First-principles data

KFeHf2O6 (space group Amm2) by DFT-r2SCAN (remark: not the ground state) => total magnetic moment per atom 0.50 μB/atom